Calculated properties

GGA-PBE run on monoclinic TlBSe2 (space group C2/m) finished: E_f = -0.23 eV/atom
r²SCAN run on orthorhombic V6O13 (space group Fmmm) finished: crystal density = 3.97 g/cm3, signed distance to the hull of all other phases (positive above) = 11 meV atom⁻¹, crystal binding energy relative to isolated atoms = 6.00 eV/atom, electronic DOS g(E_F) = 0.28 per eV per atom [experiment: V6O13 (monoclinic, C2/m): density 3.9 g/cm³]
r2SCAN+rVV10 run on triclinic Na2Hg3S4 (space group P-1) finished: E_f = -0.57 eV/atom
G0W0 from r2SCAN, before the exciton run on monoclinic K2AgAuCl6 (space group C2/m) finished: calculated E_g (G0W0, no excitonic correction) = 0.97 eV
r²SCAN run on Li2Co3 (space group P4/nmm) finished: E_f = 0.09 eV/atom
r2SCAN+U fit to orders, Monte Carlo run on monoclinic MnBr2 (space group C2/m), transition: Curie finished: T_C from J_ij fitted to energies of spin configurations = 41 K
r2SCAN+U run on monoclinic RbMo3F6 (space group C2/m) finished: crystal density = 3.96 g/cm3, signed distance to the hull of all other phases (positive above) = 416 meV atom⁻¹
r2SCAN+rVV10 run on orthorhombic RbScVF6 (space group Imma) finished: calculated energy band gap = 1.24 eV